Calculated properties

According to DFT (r2SCAN), tetragonal HfPaN2 (space group P4/mmm, #123) has a mass per unit volume of 13.47 g/cm3, an E_hull (compound itself excluded from the hull) of 126 meV per atom, an E_coh per atom of 7.31 eV per atom and a N(EF) of 0.43 per eV per atom. According to DFT (r2SCAN), hexagonal Ti4Y2Ba6O17 (space group P63/mmc, #194) has a mass per unit volume of 5.37 g/cm3, an E_hull (compound itself excluded from the hull) of -9 meV per atom and an E_coh per atom of 6.46 eV per atom. At the r2SCAN+rVV10 with HSE06 band edges level, WSSe/PtSeS bilayer (remark: this method failed a lab check: barrier for holes) shows a ΔEv (PtSeS relative to WSSe) of -1.40 eV. At the r2SCAN+rVV10 with HSE06 band edges level, the MgAg(110) (Pm-3m)/SrS(100) (Fm-3m) interface (remark: this method failed a lab check: a barrier's change between two metals on one substrate) shows an n-type barrier height of 0.929 eV and a p-type barrier height of 2.49 eV. At the r2SCAN+rVV10 level, orthorhombic Cd2Sr2SbAsF2 (space group Pmma, #51) shows a mass per unit volume of 5.97 g/cm3, an E_hull (compound itself excluded from the hull) of 26 meV per atom and an E_coh per atom of 3.80 eV per atom. At the r2SCAN+rVV10 level, V(110) (Im-3m) on a Gd3BiO3(20-1) (C2/m) substrate shows a shortest interatomic distance across the interface of 2.69 Å and a potential step due to the interface dipole of 0.653 eV. According to r2SCAN+rVV10, I41/a CaWO4(101) on C2/c LaNbO4(110) has a work per unit area to separate the interface into two free surfaces of 1.37 J/m^2, a shortest interatomic distance across the interface of 2.29 Å and a potential step due to the interface dipole of 0.130 eV. At the r2SCAN+rVV10 with HSE06 band edges level, monolayer SnSe2 in contact with Nb2CS2 (remark: this method failed a lab check: a barrier's change between two contacts, against spectra) shows an n-type barrier height of 0.631 eV and a p-type barrier height of 0.804 eV. According to r2SCAN+rVV10 with HSE06 band edges, Nb2O5(100) (C2/c)/GaPO4(10-10) (P3121) has a ΔEv (Nb2O5 relative to GaPO4) of 2.44 eV and a ΔEc (Nb2O5 relative to GaPO4) of -0.168 eV. At the r2SCAN+rVV10 with HSE06 band edges level, Fm-3m BaO(100) on C2/c ZrMo2O8(001) shows a ΔEv (BaO relative to ZrMo2O8) of 3.09 eV and a ΔEc (BaO relative to ZrMo2O8) of 1.99 eV. At the r2SCAN+rVV10 level, SrO(100) (Fm-3m) on a Cd2GeAs4(101) (Pnma) substrate, lattice match 2 shows a work per unit area to separate the interface into two free surfaces of 0.559 J/m^2, a shortest interatomic distance across the interface of 2.19 Å and a potential step due to the interface dipole of -1.68 eV. According to r2SCAN+rVV10, Ir(100) (Fm-3m) on a NbC(100) (Fm-3m) substrate, lattice match 2 has a work per unit area to separate the interface into two free surfaces of 4.11 J/m^2, a shortest interatomic distance across the interface of 2.06 Å and a work function difference (Ir minus NbC) of 1.96 eV. According to r2SCAN+rVV10, P42/n Zr3Ge(100) on Fm-3m Cu(100) has a work per unit area to separate the interface into two free surfaces of 3.24 J/m^2, a shortest interatomic distance across the interface of 2.51 Å and a work function difference (Zr3Ge minus Cu) of -1.12 eV. According to r2SCAN+rVV10, ScPO4(110) (I41/amd) on a TiO2(100) (P42/mnm) substrate, lattice match 2 has a work per unit area to separate the interface into two free surfaces of 1.58 J/m^2, a shortest interatomic distance across the interface of 2.02 Å and a potential step due to the interface dipole of 0.0645 eV. According to r2SCAN+rVV10, PbF2(111) (Fm-3m) on an InSe(0001) (P-6m2) substrate has a work per unit area to separate the interface into two free surfaces of 0.331 J/m^2, a shortest interatomic distance across the interface of 3.38 Å and a potential step due to the interface dipole of 0.134 eV. At the r2SCAN+rVV10 with HSE06 band edges level, CaS(100) (Fm-3m)/Sr3Ti2O7(001) (I4/mmm), lattice match 2 shows a ΔEv (CaS relative to Sr3Ti2O7) of 0.238 eV and a ΔEc (CaS relative to Sr3Ti2O7) of 0.181 eV. At the r2SCAN+rVV10 level, ZnGeN2(010) (Pna21) on an AlGa3N4(010) (Cm) [wurtzite (11-20)] substrate shows a work per unit area to separate the interface into two free surfaces of 4.29 J/m^2, a shortest interatomic distance across the interface of 1.89 Å and a potential step due to the interface dipole of 0.283 eV. At the r2SCAN+rVV10 level, Fm-3m CaF2(111) on F-43m AlP(111)A, fit 2 shows a work per unit area to separate the interface into two free surfaces of 1.15 J/m^2, a shortest interatomic distance across the interface of 1.89 Å and a potential step due to the interface dipole of -1.49 eV. According to r2SCAN+rVV10, Fm-3m LiCl(100) on P21/m Zn3Mo2O9(10-2) has a work per unit area to separate the interface into two free surfaces of 0.416 J/m^2, a shortest interatomic distance across the interface of 2.00 Å and a potential step due to the interface dipole of -0.581 eV. At the r2SCAN+rVV10 level, SrS(100) (Fm-3m) on a RbSmS2(0001) (R-3m) substrate shows a work per unit area to separate the interface into two free surfaces of 0.166 J/m^2, a shortest interatomic distance across the interface of 3.47 Å and a potential step due to the interface dipole of 0.163 eV. According to r2SCAN+rVV10, R-3c Al2O3(01-12) on I-42d SiO2(001) has a shortest interatomic distance across the interface of 1.68 Å. According to r2SCAN+rVV10 with HSE06 band edges, the LaPt2(111) (Fd-3m)/B6O(0001) (R-3m) interface (remark: this method failed a lab check: a barrier's change between two metals on one substrate) has an n-type barrier height of 0.525 eV and a p-type barrier height of 2.28 eV. According to r2SCAN+rVV10, I41/amd TiO2(101) on P-3m1 La2O3(0001) has a work per unit area to separate the interface into two free surfaces of 1.71 J/m^2, a shortest interatomic distance across the interface of 1.82 Å and a potential step due to the interface dipole of 1.66 eV. According to r2SCAN+rVV10, VRh3(110) (Pm-3m) on a ZrO2(100) (P42/nmc) substrate, lattice match 2 has a shortest interatomic distance across the interface of 1.85 Å and a potential step due to the interface dipole of 1.10 eV.